[DFT (r2SCAN)] Si3CGe2 (11-20) [P3m1], film thickness 3.6 Å: surface energy per unit area = 0.59 J/m²